Simulation summary

r2SCAN on HSE06 geometries run on monoclinic hafnium(IV) oxide [P2_1/c], Sn_Hf-Ti_Hf associate, charge -1, spin 1/2, about C1 symmetry, nucleus: Hf with 7 O at 2.05 to 2.25 Å, 3.38 Å from the atom with the most spin (remark: hardly checked against measurements for such a metal; the isotropic part lacks core polarization) finished: ¹⁷⁷Hf isotropic hyperfine parameter a_iso = 9.58 MHz, axial part (A∥ − A_iso)/2 of the ¹⁷⁷Hf hyperfine tensor = -0.23 MHz